Computed values

formula  system  functional  remark  base-10 logarithm of the per-site net rate in s⁻¹ at 150 °C, assuming no competing reactions  base-10 logarithm of the per-site net rate in s⁻¹ at 250 °C, assuming no competing reactions  base-10 logarithm of the per-site net rate in s⁻¹ at 350 °C, assuming no competing reactions
amorphous HfO2 with 6.7 OH/nm²  reaction [C6H5N]H* + Hf(NEtMe)4 → [C6H5N]Hf(NEtMe)3* + HNEtMe (Hf(NEtMe)4 = tetrakis(ethylmethylamido)hafnium) at a full inhibitor layer of aniline (bound by aniline + OH* → C6H6N* + H2O; 4.2 per nm²), less one molecule per cell,, 1.19 nm² cell, gas at 10 Pa  transition-state theory on optB88-vdW//r2SCAN+rVV10  not checked against measurements; crowded by its periodic images; one patch of a glass that a learned potential made; with estimated vibrations  -0.7  -1.2  -1.6